According to rMS-RPBEl, YMnNi4 [F-43m, No. 216] has a magnetic moment of 0.93 μB per atom.

At the GGA-PBEsol level, NiCo2Sn2 [Pmma] shows a volume of 14.6 Å³ per atom.

According to PET-MAD-S 1.6 (machine-learned potential), Cd2Al3GaS8 [C2, No. 5] has a volume of 22.8 Å³ per atom.

According to r²SCAN, InGeTe2 [P4/mmm, No. 123] has a density of states within about 0.2 eV of the Fermi level of 0.474 states/eV per atom and a mean Fermi velocity of 5.699 10⁵ m/s.

According to MACE-MPA-0 (machine-learned potential), RePd4Ag [Pmmm, No. 47] (remark: without LO-TO splitting) has a highest zone-center phonon of 182 cm⁻¹.

At the r²SCAN level, Y6Ru4ZnCd [P4/mmm, No. 123] (1 GPa) shows a density of states within about 0.4 eV of the Fermi level of 0.596 states/eV per atom.

At the r²SCAN level, Be2Zn2STe3 [Pmm2, No. 25] (0.5 GPa) shows an electron effective mass of 0.35 electron masses.

According to GGA-PBEsol, Mn3FeHg2Al2 [Fmmm, No. 69] (remark: without LO-TO splitting) has a highest zone-center phonon of 313 cm⁻¹.

At the GGA-PBEsol level, Ag2ZnSiS2Te2 [Fmm2, No. 42] shows a volume of 24.4 Å³ per atom.

At the r²SCAN-L level, MgCrMoO6 [Cm] shows a magnetic moment of 0.22 μB per atom.

According to HSE, Y4Hf3Zr3O18 [Cm, No. 8] (7.5 GPa) (remark: doubtful) has an electron effective mass of 0.88 electron masses.

At the MACE-MPA-0 (machine-learned potential) level, Zr3TiS8 [P-43m, No. 215] shows a formation energy of -1.24 eV per atom.

At the r²SCAN level, ZrTi2MoZn2 [Cmmm, No. 65] (+3% [001] uniaxial strain) shows a density of states within about 0.2 eV of the Fermi level of 0.872 states/eV per atom, an energy relative to the unstrained cell of 4.215 meV/atom and a uniaxial stress, positive in tension of 2.442 GPa.

According to HSE, YPdAl5 [P4/mmm, No. 123] (+0.5% [100] uniaxial strain) has a calculated band gap of 0.00 eV.

According to GGA-PBEsol, Mg3FeO4 [Cmmm, No. 65] (remark: not the ground state) has a volume of 9.5 Å³ per atom.

At the PET-OMat-S (machine-learned potential) level, Pd4Ni [I4/mmm, No. 139] shows a shear modulus (Hill average) of 52.20 GPa, a Young's modulus (Hill average) of 141.7 GPa, an elastic constant C11 of 241.7 GPa, an elastic constant C12 of 105.3 GPa, an elastic constant C13 of 149.4 GPa and an elastic constant C33 of 192.2 GPa.